Computed values

ωB97M-V/SMD//B3LYP-D4 gives the first intermediate in the aqueous cleavage of the Sn-O bond of Sn(OH)3-OSi(OH)3 (a cluster model of a silicate of Sn) by H3PO4 (3 further explicit waters, etchant at 1 mol/L, a path on which the metal first binds the new group; at this point: with the bond whole and a new group other than water on the metal) a Wiberg bond index (WBI) for the Sn-O bond to the departing group of 0.56, a net atomic charge of the tin centre from intrinsic atomic orbitals of 1.99 e and a charge of the departing O atom in the intrinsic atomic orbital basis of -1.04 e.
ωB97M-V/SMD//B3LYP-D4 gives the second intermediate in the aqueous cleavage of the Sn-O bond of Sn(OH)3-OIn(OH)2(H2O) (a cluster model of an oxide of In, Ga, Zn or Sn, such as IGZO or ITO) by HF2⁻ (3 further explicit waters, etchant at 1 mol/L, a path on which the metal first binds the new group; at this point: with the bond whole and a new group other than water on the metal) a Wiberg bond index (WBI) for the Sn-O bond to the departing group of 0.41, a net atomic charge of the tin centre from intrinsic atomic orbitals of 2.01 e and a charge of the departing O atom in the intrinsic atomic orbital basis of -0.87 e.